First-principles data

Compound	Space group	System	Theory	Result
CrVP2O8F2	P-1, No. 2	neutral P-site vacancy (v_P), 28-atom supercell	DFT (PBEsol)	net spin moment of the cell 1 μB; largest spin moment on one atom 0.771 μB
MgNi4P2	P42/mnm, No. 136	-	r2SCAN meta-GGA	lattice constant a 6.971 Å; lattice constant c 3.465 Å
Pd4NiAl5	P4/mmm	(110) surface, 6.3 Å film	HSE06 hybrid DFT	density of states within about 0.2 eV of the Fermi level 0.322 states/eV per atom
La3AuGa2	P4/mmm	-	r2SCAN meta-GGA	density of states within about 0.2 eV of the Fermi level 0.809 states/eV per atom